Calculated properties

Compound, Case, Functional, Remark, Result
pristine (100) surface of TiN, "reaction [C6H6N]* + Mo(PhEt)2 → [C6H6N]Mo(PhEt)* + PhEt (Mo(PhEt)2 = bis(ethylbenzene)molybdenum) at a full inhibitor layer of aniline (bound by aniline → C6H6N* + ½ H2; 4.5 per nm²), less one molecule per cell,, 1.78 nm² cell, gas at 10 Pa", transition-state theory on r²SCAN+rVV10, not checked against measurements; a higher saddle may lie on the way; a structure isn't fully relaxed; no saddle was found; the products lie above the transition state; with estimated vibrations, "log10 of the site-normalised net rate (s⁻¹) at 150 °C, parallel reactions not considered -10.4; log10 of the site-normalised net rate (s⁻¹) at 350 °C, parallel reactions not considered -6.1"
hydroxyl-covered (-111) face of monoclinic-phase HfO₂ with 2.3 singly coordinated and 2.3 bridging OH species per nm², "tricarbonyl(2,3-dimethylbutadiene)ruthenium adsorbed, 1.31 nm² cell", transition-state theory on rev-vdW-DF2//r²SCAN+rVV10, not checked against measurements, kB T² d ln k_des/dT for molecular desorption at 250 °C 0.69 eV; log10 of the first-order rate constant for molecular desorption in s⁻¹ at 150 °C 10.6; log10 of the first-order rate constant for molecular desorption in s⁻¹ at 250 °C 12.2
amorphous Si₃N₄ surface with 4.3 NH₂ nm⁻² and 4.3 NH nm⁻², "reaction [C8H17O3P]H* + Ru(EtCp)2 → [C8H17O3P]Ru(EtCp)* + EtCpH (Ru(EtCp)2 = bis(ethylcyclopentadienyl)ruthenium) at a full inhibitor layer of octylphosphonic acid (bound by OctPO3H2 + NH2* → PC8H18O3* + NH3; 4.3 per nm²), less one molecule per cell,, 1.16 nm² cell", HSE06-D3(BJ)//r²SCAN+rVV10, "not checked against measurements; from a constrained structure, not a true saddle; its edge-sharing tetrahedra may be unusually reactive; one patch of a glass that a learned potential made; the reference layer relaxed to a lower form; the slab has a lower form", energy of the transition state with respect to the separated reactants 1.44 eV; barrier height measured from the adsorbed state 2.06 eV
bare copper(111), "reaction [C4H10O3Si]H* + RuO4 → [C4H10O3Si]ORuO2(OH)* at a full inhibitor layer of butyltrihydroxysilane (bound by Si(nBu)(OH)3 → SiC4H11O3* + ½ H2; 5.4 per nm²), 1.48 nm² cell, gas at 10 Pa", transition-state theory on rev-vdW-DF2//r²SCAN+rVV10, not checked against measurements; the reference layer relaxed to a lower form; with estimated vibrations, "log10 of the site-normalised net rate (s⁻¹) at 150 °C, parallel reactions not considered -10.4; log10 of the site-normalised net rate (s⁻¹) at 250 °C, parallel reactions not considered -8.4; log10 of the site-normalised net rate (s⁻¹) at 350 °C, parallel reactions not considered -7.8"
bare tungsten(110), "H2O adsorbed on a full inhibitor layer of pyrrole (bound by pyrrole → C4H4N* + ½ H2; 4.7 per nm²), 1.48 nm² cell", r²SCAN+rVV10, -, "μ_cell(after adsorption) − μ_cell(before adsorption), positive for the positive end outward -0.02 e Å; ΔΦ_ads 0.02 eV; zero-point energy (ZPE) contribution to the adsorption energy 0.07 eV; harmonic entropy change of adsorption, ΔS_ads(250 °C, 1 bar) -127 J/(mol K)"
amorphous SiO₂ surface bearing 4.1 OH groups per nm², "reaction Mo(MeCp)(CO)2(NO) → Mo(MeCp)(CO)(NO)* + CO (Mo(MeCp)(CO)2(NO) = dicarbonyl(methylcyclopentadienyl)(nitrosyl)molybdenum) at a full inhibitor layer of bis(dimethylamino)dimethylsilane (bound by SiMe2(NMe2)2 + H* → SiC4H12N* + C2H7N; 2.1 per nm²), less one molecule per cell,, 1.45 nm² cell", ωB97M-V//r²SCAN+rVV10, not checked against measurements; one patch of a glass that a learned potential made; the reference layer relaxed to a lower form; the slab has a lower form, "energy of the transition state with respect to the separated reactants 0.93 eV; barrier height measured from the adsorbed state 1.81 eV; ΔETS, inhibited minus uninhibited surface, each at its best site 0.42 eV; E(adsorbed products) − E(separated reactants) 0.78 eV; ΔEr for non-interacting reactants going to non-interacting products 0.80 eV"
bare Ru(0001), "reaction Ru(EtCp)2 → C14H17Ru* + H* (by C-H scission; Ru(EtCp)2 = bis(ethylcyclopentadienyl)ruthenium) at a full inhibitor layer of (tert-butyl)(dimethylamino)dimethylsilane (bound by SiMe2(tBu)(NMe2) → SiC8H20N* + ½ H2; 1.9 per nm²), 1.57 nm² cell", r²SCAN+rVV10, "not checked against measurements; the inhibitors move aside, over an unknown barrier", E(adsorbed products) − E(separated reactants) 0.35 eV